r2SCAN+D3(BJ)-ATM run on MgCd5S2Te4 (space group P3m1) finished: lowest zone-center optical phonon frequency (negative if imaginary) = 19.29 1/cm
r2SCAN run on BeZn3Se3Te (space group R3m, no. 160) finished: lowest zone-center optical phonon frequency (negative if imaginary) = 42.23 1/cm